Calculated properties

crystal & space group & case & functional & remark & result \\
\hline
HfNiAl & No. 189 & Ni-site Ag (6-fold site), 1 in 9 & DFT (PBEsol) & - & DOS within ~0.4 eV of E$_F$ 0.476 states/eV per atom \\
Re$_3$MoO$_{12}$ & No. 47 & Re-site Ta (site 1 of 2), 1 in 6 & SCAN & - & DOS within ~0.4 eV of E$_F$ 0.163 states/eV per atom \\
BaIrGe & No. 198 & Ba-site Ca, 1 in 8 & DFT (LDA) & - & DOS within ~0.4 eV of E$_F$ 0.557 states/eV per atom \\
SrPtGa3 & C2/c & Si substituting for Ga (5-fold site), 1 in 18 & SG4 & - & DOS within ~0.4 eV of E$_F$ 0.338 states/eV per atom \\
Ca2Pt4GaSi3 & P-4m2 & neutral H interstitial, 40-atom cell & r2SCAN+SOC & - & DOS within ~0.4 eV of E$_F$ 0.447 states/eV per atom \\
Fe2Co3 & P3m1 & - & AM05 & - & DOS within ~0.4 eV of E$_F$ 1.533 states/eV per atom; spin polarization near the Fermi level 1.24 %; maximum atom-resolved spin moment 1.910 μB \\
ordered Hf$_{0.5}$Zr$_{0.5}$Ga & No. 5 & - & DFT (r2SCAN) & - & DOS within ~0.4 eV of E$_F$ 0.527 states/eV per atom \\
La3Pd2CuIn3 & P31m & neutral In vacancy, 27-atom cell & AM05 & - & DOS within ~0.4 eV of E$_F$ 0.618 states/eV per atom \\
Ca$_2$Cu$_4$Si$_3$P & No. 99 & P-site Se, 1 in 4 & TM & - & DOS within ~0.4 eV of E$_F$ 0.256 states/eV per atom \\
fluorite-type PuH$_2$ & - & - & DFT (r2SCAN) & not the ground state & DOS within ~0.4 eV of E$_F$ 1.024 states/eV per atom; spin polarization near the Fermi level 82.95 %; maximum atom-resolved spin moment 4.580 μB \\
Sc$_3$RuAl$_2$ & No. 123 & neutral Sc antisite on the Ru site, 24-atom cell & hybrid DFT (HSE06) & - & DOS within ~0.4 eV of E$_F$ 0.302 states/eV per atom \\
Ca$_6$Zn$_5$Ga & No. 12 & Zn-site Mg (site 2 of 3), 1 in 15 & hybrid DFT (HSE06) & - & DOS within ~0.4 eV of E$_F$ 0.512 states/eV per atom \\